4H-SiC in P63mc, P on Si's site next to interstitial C, 4H polytype, charge +1, Cs symmetry / r2SCAN (remark: the ground state's spin is unsure) / C–C bond length at the defect: 1.362 angstrom / minimum P-C bond distance at the defect site: 1.700 angstrom / net spin magnetic moment: 2 μ_B